Computed values

TlAsF6 (Fm-3m)
functional: r2SCAN meta-GGA
calculated VBM–CBM gap: 5.47 eV

Au6IBr3 (Cmcm, #63)
functional: HSE06 hybrid DFT
calculated VBM–CBM gap: 1.97 eV

cubic Rb2KLuF6
functional: HSE06 hybrid DFT
calculated VBM–CBM gap: 7.98 eV

vanadium rhenium oxide VReO6 (P1, #1)
functional: HSE06 hybrid DFT
calculated VBM–CBM gap: 2.12 eV

CaY2O4 (Fd-3m)
functional: HSE06 hybrid DFT
calculated VBM–CBM gap: 5.80 eV

cadmium technetium telluride CdTc2Te3 (I-4m2, #119)
functional: r²SCAN+rVV10
calculated VBM–CBM gap: 0.00 eV

tungsten beryllium boride W2BeB (Amm2, #38)
functional: GGA-PBE
calculated VBM–CBM gap: 0.00 eV

BaYb2Lu2O6 (Cmcm)
functional: r2SCAN meta-GGA
calculated VBM–CBM gap: 0.00 eV